Computed values

* interstitial O atom in the vicinity of the a-HfO2/a-Al2O3 interface, in amorphous Al2O3, 1.9 Å from interface 1, coordinated by 1 Al and 2 Hf in charge state +2 and by 2 Al and 1 Hf in charge state -2: hybrid DFT (HSE06) (remark: one site in one model; the defect moves or rebonds away from this site; its depth differs with its charge; this method missed its lab check) isotropic O-17 hyperfine coupling constant of the atom with the largest spin density, charge state -1 -49.1 MHz
* amorphous gallium-zinc oxide (1:1 Ga:Zn), Ga atom (bonded to 4 O; 3.24 Å from the defect) at an O vacancy holding two H (charge 0; as two H on metals; the missing O was bonded to 2 Ga and 1 Zn; nearest metals Ga at 1.8 Å, Ga at 2.1 Å, Zn at 2.1 Å, Ga at 3.5 Å and Zn at 3.7 Å): DFT (r2SCAN) (remark: such values missed their lab check; a learned potential made the glass) ⁷¹Ga NMR quadrupolar coupling parameter C_Q -15.5 MHz, asymmetry parameter η of the electric field gradient tensor 0.17
* diamond cubic Si, complex formed by a Ga substitutional and a Se substitutional, charge 0, spin 1/2, about C3v symmetry, nucleus: Si with 3 Si at 2.34 Å and 1 Se at 2.49 Å, with the most spin, mean of 3 alike: PBEsol on HSE06 geometries (remark: probably depends on the cell's size; the isotropic part lacks core polarization) isotropic hyperfine constant a(²⁹Si) -16.6 MHz, ²⁹Si anisotropic HFCC A_aniso (A∥ = A_iso + 2A_aniso) -9.35 MHz
* zinc-blende SiGe (F-43m), Cd on Si's site, an ordered alloy, charge 0, spin 1, about C3v symmetry, nucleus: Si with 4 Ge at 2.36 to 2.41 Å, 2.36 Å from the atom with the most spin, mean of 3 alike: r²SCAN on HSE06 geometries (remark: the ground state is unsure; probably depends on the cell's size; the isotropic part lacks core polarization) isotropic hyperfine constant a(²⁹Si) 2.05 MHz, ²⁹Si anisotropic HFCC A_aniso (A∥ = A_iso + 2A_aniso) -0.64 MHz